Computed values

underdense amorphous InGaZnO4 of density 5.24 g/cm³, Zn atom (with a share of the trapped electrons; neighbours O at 1.95 and 2.27 Å; H at 1.75 Å; nearest metal Ga at 2.32 Å; 1.75 Å from the defect) at an O vacancy holding one H (charge -1; as H on metal; the missing O was bonded to 1 In and 2 Zn; nearest metals Zn at 1.9 Å, In at 2.4 Å, Zn at 2.8 Å, Ga at 3.2 Å and Ga at 3.4 Å) | LAK on r2SCAN geometries (remark: such values missed their lab check; a learned potential made the glass; metals trap two of the electrons, and in HSE06 such forms are almost never as stable as charge +1; the sign means little, as η is near 1) | C_Q(⁶⁷Zn) 34.1 MHz | η_Q 0.93